First-principles data

carbon in #227, magnesium substitutional neighboring a germanium substitutional, charge +1, spin 1/2, about Cs symmetry, nucleus: Mg with 9 C at 1.83 to 2.12 Å and 1 Ge at 2.25 Å, part of the defect, 1.86 Å from the atom with the most spin by DD-PBE0 on HSE06 geometries (remark: the isotropic part lacks core polarization) => isotropic ²⁵Mg hyperfine coupling a 0.46 MHz, axial ²⁵Mg hyperfine coupling b (A∥ = a + 2b) -2.57 MHz
a-InGaZnO (In:Ga:Zn = 1:3:6), O atom (bonded to 1 Ga and 3 Zn at 1.87 to 2.06 Å), defect-free, quenched sample 5 by r2SCAN (remark: such values missed their lab check; a learned potential made the glass; the sign means little, as η is near 1) => quadrupole coupling C_Q of ¹⁷O 1.82 MHz, field-gradient asymmetry η 0.97
amorphous In-Ga-Zn oxide (In:Ga:Zn = 2:1:2), O atom (bonded to 3 In and 1 Ga; 3.77 Å from the defect) at interstitial H (charge -1; as a hydroxyl; nearest metals Ga at 2.3 Å, Ga at 2.5 Å, Ga at 2.6 Å, Zn at 2.6 Å and In at 2.6 Å) by LAK on r²SCAN geometries (remark: such values missed their lab check; a learned potential made the glass; metals trap two of the electrons, and in HSE06 such forms are almost never as stable as charge +1; includes a lasting rearrangement of the glass) => quadrupole coupling C_Q of ¹⁷O 2.53 MHz
baddeleyite-type hafnium dioxide, vacancy on the oxygen sublattice neighboring a sulfur substitutional on oxygen, charge -2, on the O site with 3 Hf at 2.04 to 2.14 Å by r2SCAN (remark: such values missed their lab check) => initial-state O 1s binding-energy shift from the perfect crystal (one atom 3.8 Å from the defect's centre, the lower in value of 2 sorts there) -0.31 eV, initial-state O 1s binding-energy shift from the perfect crystal (one atom 3.8 Å from the defect's centre, the higher in value of 2 sorts there) -0.21 eV, initial-state O 1s binding-energy shift from the perfect crystal (one atom 3.9 Å from the defect's centre) -0.23 eV, initial-state O 1s binding-energy shift from the perfect crystal (one atom 4.2 Å from the defect's centre) -0.23 eV
amorphous indium zinc oxide with an atomic In:Zn ratio of 1:1, In atom (bonded to 5 O; to 6 O without the defect; 2.88 Å from the defect) at an O vacancy (charge 0; the missing O was bonded to 3 In and 1 Zn; nearest metals Zn at 1.6 Å, In at 2.0 Å, In at 2.0 Å, In at 2.9 Å and In at 3.1 Å) by LAK on r²SCAN geometries (remark: such values missed their lab check, which had only other elements; a learned potential made the glass) => quadrupole coupling C_Q of ¹¹⁵In 140 MHz
elementary step N$_2$O* → N$_2$* + O* over Ru(0001) in the presence of 1.3 adsorbed PhEt molecules per nm², 1.59 nm² cell, PhEt: ethylbenzene by r²SCAN+rVV10//rev-vdW-DF2 (remark: not checked against measurements) => reaction energy (each species adsorbed separately) -2.78 eV
amorphous Si$_3$N$_4$ surface terminated with 4.3 NH$_2$ and 4.3 NH per nm², etch step (*N)SiF3 + HF(g) → *NH + SiF4(g) (HF breaking the last Si-N back bond, with a neighbouring group of the surface as the proton's relay; once the site has reacted with 2 HF), at the Si that starts bonded to F at 1.57, F at 1.58, F at 1.59 and N at 1.68 Å, whose 1.68 Å bond breaks, 1.16 nm² cell by r²SCAN+rVV10 (remark: not checked against measurements; one patch of a glass that a learned potential made; one site of one small amorphous model; the reference surface relaxed to a lower form; the surface is metastable, as it has a lower form) => adsorption energy before reaction (negative if bound) -0.84 eV, reaction energy (from the separated reactants to the separated products, at the best site found) -0.77 eV
a bilayer of PtSSe (Se-Pt-S from the bottom) on GaS in AbbA BaC stacking, sites lettered from the bottom, anions in capitals, strained to a common lattice by optB86b-vdW (remark: not checked against measurements) => valence band maximum relative to the vacuum above -6.495 eV, conduction band minimum relative to the vacuum above -4.983 eV
F-43m InSb containing 9.0×10²⁰ cm⁻³ of Zn_In defects (6.25% of In sites), periodic array of neutral dopants, at the undoped r2SCAN+rVV10 lattice, no spin-orbit coupling by TASK on r²SCAN geometries (remark: not checked against measurements) => Fermi level below the valence band edge (undoped host with as many holes in rigid bands) 0.324 eV, density of states at the Fermi level (undoped host with as many holes in rigid bands) 4.6e+21 per eV per cm³
amorphous SiO2 with 1.4 free OH per nm², etch step (*O)SiF3 + HF(g) + NH3(g) → *OH + NH3(g) + SiF4(g) (HF breaking the last Si-O back bond, with NH3 as the proton's relay; once the site has reacted with 2 HF), at the Si that starts bonded to F at 1.56, F at 1.57, F at 1.58 and O at 1.59 Å, whose 1.59 Å bond breaks, 1.45 nm² cell by r²SCAN+rVV10 (remark: one patch of a glass that a learned potential made; one site of one small amorphous model; the surface is metastable, as it has a lower form) => highest occupied level of the slab (before the step, relative to vacuum) -8.30 eV, lowest unoccupied level of the slab (before the step, relative to vacuum) -2.38 eV, highest occupied level of the slab (after the step, with any gaseous product gone, relative to vacuum) -8.02 eV, lowest unoccupied level of the slab (after the step, with any gaseous product gone, relative to vacuum) -2.07 eV
the reaction CH3OH* → CH3O* + H* on Mo(110) precovered with 10.7 O per nm², 1.12 nm² cell by RPBE//rev-vdW-DF2 (remark: the layer rearranges into a lower form than its reference; the layer has a lower arrangement that the search missed) => reverse activation barrier from the separately adsorbed products 1.82 eV
gaseous Sc(OMe)3, name: trimethoxoscandium by binary-encounter-Bethe (BEB) theory on G0W0 levels//ωB97X-D3(BJ) (remark: not checked against measurements) => total electron-impact ionization cross section at 70 eV 18.8 Å², total electron-impact ionization cross section at 100 eV 18.7 Å², total electron-impact ionization cross section at 200 eV 15.3 Å², total electron-impact ionization cross section at 500 eV 9.23 Å², total electron-impact ionization cross section at 1000 eV 5.65 Å²
Ge–Ge bond scission in Ge(GeH$_3$)$_2$(OH)-GeH$_3$ (Ge cluster model) by aqueous HF$_2$⁻ in the presence of NH$_4$⁺, 3 further explicit waters, etchant at 1 mol/L, its parts already together, direct path with no adduct by LC-ωPBE-D3(BJ)/SMD//B3LYP-D4 (remark: this method missed its lab check; ωB97M-V's barriers for Ge and SiGe are far above those from measured etch rates) => Gibbs energy barrier at 25 °C (largest rise from the reactants or any minimum reached first) 147.1 kJ/mol, log10 of the Eyring rate per bond in s⁻¹ (25 °C, 1 mol/L of preassociated etchant) -13.0
PZT 50/50 in #160, phosphorus substitutional on oxygen, on the 9b site with 1 Zr + 1 Ti + 1 Pb neighbours at a mean 2.19 Å by r²SCAN with HSE06 band edges (remark: an unsure finite-size correction; the host's gap is unsure; this method missed its lab check) => transition level above valence band (+7/+3) 2.21 eV, transition level below conduction band (+7/+3) 1.67 eV
clean β2(2×4) reconstruction of GaAs(001), reaction Sb(CH3)3(g) → Sb(CH3)2* + CH3* (dissociative adsorption) at the two atoms of one dimer (bare As and bare As), the dimer is a top one, 2.55 nm² cell by r²SCAN+rVV10 => zero-point correction to the transition-state energy (relative to the separated reactants) -0.06 eV, zero-point correction to the reaction energy (from the separated reactants to the product) 0.03 eV
α-AlF3(11-20), reaction Al* + F* + Zn(C2H5)2(g) → Al(C2H5)* + ZnF(C2H5)(g) at a top Al atom (originally bonded to 5 F), 1.39 nm² cell by ωB97M-V//r²SCAN+rVV10 (remark: not checked against measurements) => reaction energy of the ligand's uptake 0.52 eV